PET-OMat-S (machine-learned potential) run on Hf₄Ni₄Al₂SbAs [I4̄] finished: bulk modulus B = 139 GPa